Calculated properties

Y3AuZn2 [P4/mmm], neutral point defect V_Zn, 24-atom host supercell, chemical potentials taken from the elemental phases by PET-OMat-S (machine-learned potential) => formation enthalpy 1.4 eV
ordered PtSe1.5Te0.5 [P3m1], neutral point defect V_Pt (site 2 of 4), 36-atom host supercell, chemical potentials taken from the elemental phases by OFR2 (remark: doubtful: it includes the strain energy of another functional's geometry) => formation enthalpy 2.2 eV
Ba2IrCu [R3m], neutral point defect Cu_Ir, 28-atom host supercell, chemical potentials taken from the elemental phases by optB88-vdW (remark: doubtful: it includes the strain energy of another functional's geometry) => formation enthalpy 0.3 eV
MgCdZn2Se4 [Pmm2], neutral Se vacancy (next to 2 Cd and 2 Zn), 32-atom cell, from the pure elements by GGA-PBEsol => formation enthalpy 2.9 eV
Ga3AlN2P2 [P1], neutral P vacancy (site 4 of 4), 32-atom cell, from the pure elements by GGA-PBEsol (remark: doubtful: it relaxed to a cell whose proportions differ from the given one's by over 8%) => formation enthalpy 2.1 eV
TaWMoP3 [Pmm2], neutral point defect V_P (site 6 of 6), 48-atom host supercell, chemical potentials taken from the elemental phases by GGA-PBEsol => formation enthalpy 3.7 eV
HfTa7C8 [P2/m], neutral Hf-on-Ta antisite (site 5 of 5), 32-atom cell, from the pure elements by HSE (remark: doubtful: it includes the strain energy of another functional's geometry) => formation enthalpy -0.8 eV
FeCoPdNi [P4mm], neutral Ni vacancy, 32-atom cell, from the pure elements by vdW-DF2 (remark: doubtful: it includes the strain energy of another functional's geometry) => formation enthalpy 0.7 eV
Y3PdIn5 [P31m], neutral point defect In_Y, 27-atom host supercell, chemical potentials taken from the elemental phases by PET-OMAD-S (machine-learned potential) => formation enthalpy 1.9 eV
HfSn4S9Se, neutral point defect V_S (site 9 of 9) in a sheet, 30-atom host supercell, chemical potentials taken from the elemental phases by r²SCAN => formation enthalpy 2.0 eV
BaPbZr2O6 [Cm], neutral point defect H_i, 30-atom host supercell, chemical potentials taken from the elemental phases by MACE-MPA-0 (machine-learned potential) => formation enthalpy 0.3 eV
Nb2Ru3Ni3Al4 [P1], neutral Ru-on-Ni antisite (site 2 of 3), 36-atom cell, from the pure elements by WC (remark: doubtful: it includes the strain energy of another functional's geometry) => formation enthalpy -0.3 eV